First-principles data

ordered Mg₀.₇₅Hg₀.₂₅Se (P-43m, no. 215) was studied in GGA-PBEsol, where its one-third of the trace of the high-frequency dielectric tensor equals 6.119, its orientation-averaged phonon thermal conductivity at room temperature equals 3.004 W/mK, its directionally averaged lattice thermal conductivity at room temperature without isotope scattering equals 3.075 W/mK, its zero-frequency electronic refractive index (directional average) equals 2.474 and its birefringence (ne − no) equals 0.000.
NbCsI₆ (R-3m, no. 166) was studied in SCAN+rVV10, where its calculated Eg (direct) equals 0.731 eV.
YAuZnIn (F-43m) was studied in r2SCAN meta-GGA, where its mass per unit volume equals 9.488 g/cm³, its average distance from each atom to its closest neighbor equals 2.981 Å, its lattice constant a equals 6.884 Å and its mean distance between the yttrium site and the 8 closest atoms equals 2.981 Å.
Within r2SCAN meta-GGA, MoSi2-type AlAu2 (I4/mmm) is found to have a lowest optical phonon frequency at Γ (imaginary shown as negative) of 86.76 cm-1.
TlAuI₃Br (Cc, no. 9) was studied in rVV10 (remark: doubtful: the gap is so narrow that the bands may be inverted), where its effective mass of electrons equals 0.39 m_0.
Within r2SCAN meta-GGA, ZnZr₃Hf₂ (P4/mmm, no. 123) is found to have an e-ph resistivity at room temperature (I ∥ ab) of 60.05 μΩ-cm, a phonon-limited resistivity along the c axis at room temperature of 99.00 μΩ-cm, a λ of 1.107 and an electron mean free path at room temperature of 1.876 nm.
Within r2SCAN meta-GGA, AuKICl (R3m, no. 160) is found to have a calculated Eg (direct) of 3.582 eV.
Within r2SCAN meta-GGA, In2AlN3 (P-3m1) (-1.6% biaxial strain in the (0001) plane) is found to have a calculated Eg (direct) of 1.750 eV.
Within GGA-PBEsol, Ga2AlAsN2 (P3m1) is found to have a lowest optical phonon frequency at Γ (imaginary shown as negative) of 64.70 cm-1.
Al₃Ti₆C₂N (Cm, no. 8) was studied in MACE-MPA-0 (machine-learned potential), where its bulk modulus equals 141 GPa.
ordered Sr₀.₇₅Ca₀.₂₅O (Pm-3m, no. 221) was studied in r²SCAN+D4, where its static k value equals 36.3.
Within r2SCAN meta-GGA, Zn₆CuFe (P4/mmm, no. 123) (remark: not the ground state; without LO-TO splitting) is found to have a highest phonon wavenumber at q = 0 (without LO–TO splitting) of 228 cm-1.